Simulation summary

defect chalcopyrite ZnGa<sub>2</sub>S<sub>4</sub> (I-4, tetragonal) / DD-r2SCANH with spin-orbit coupling / excess of the least direct gap over the band gap by DD-r2SCANH: 0.00 eV
CaGe<sub>7</sub>P<sub>10</sub> (P1, triclinic) / DD-r2SCANH with spin-orbit coupling / excess of the least direct gap over the band gap by DD-r2SCANH: 0.14 eV
Na3GaSe3 (P21/c) / DD-r2SCANH with spin-orbit coupling / excess of the least direct gap over the band gap by DD-r2SCANH: 0.00 eV
SrGa2Se4 (Cccm) / DD-r2SCANH with spin-orbit coupling / excess of the least direct gap over the band gap by DD-r2SCANH: 0.13 eV
zinc-blende AlAs (F-43m) / DD-r2SCANH with spin-orbit coupling / excess of the least direct gap over the band gap by DD-r2SCANH: 0.93 eV
BaSrLa<sub>4</sub>O<sub>8</sub> (Pmc2<sub>1</sub>, orthorhombic) / DD-r2SCANH with spin-orbit coupling / excess of the least direct gap over the band gap by DD-r2SCANH: 0.12 eV
AgCd<sub>2</sub>GaS<sub>4</sub> (I-42m, tetragonal) / DD-r2SCANH with spin-orbit coupling / excess of the least direct gap over the band gap by DD-r2SCANH: 0.00 eV
Cu<sub>2</sub>In<sub>2</sub>SeS<sub>3</sub> (C2, monoclinic) / DD-r2SCANH with spin-orbit coupling / excess of the least direct gap over the band gap by DD-r2SCANH: 0.00 eV
GaO (Pbca) / DD-r2SCANH with spin-orbit coupling / excess of the least direct gap over the band gap by DD-r2SCANH: 0.00 eV
AgAuAl<sub>2</sub>O<sub>4</sub> (P-6m2, hexagonal) / DD-r2SCANH with spin-orbit coupling / excess of the least direct gap over the band gap by DD-r2SCANH: 1.23 eV
ZnSnAsP (I212121) / DD-r2SCANH with spin-orbit coupling / excess of the least direct gap over the band gap by DD-r2SCANH: 0.00 eV
Ba<sub>2</sub>Sc<sub>2</sub>O<sub>5</sub> (Pbam, orthorhombic) / DD-r2SCANH with spin-orbit coupling / excess of the least direct gap over the band gap by DD-r2SCANH: 0.15 eV